- TiAl3 in I4/mmm, S trapped at a vacancy of Al, the lowest of the inequivalent Al sites, S next to 4 Ti and 8 Al: r2SCAN S LVM energy (lowest of 3 modes, fixed host) 26 meV, intermediate ħω of the three localized S modes in a rigid host lattice 32 meV, highest S vibrational frequency ħω in the rigid-lattice approximation 32 meV
- dinickel silicide in Pnma, S diffusing interstitially, at the highest saddle for diffusion along [010], S next to 6 Ni and 3 Si, host Si displaced off the lattice sites: r2SCAN vibrational quantum of S for the lower of two modes orthogonal to the reaction coordinate (rigid host) 50 meV, higher S vibrational frequency ħω normal to the jump path in a rigid host lattice 61 meV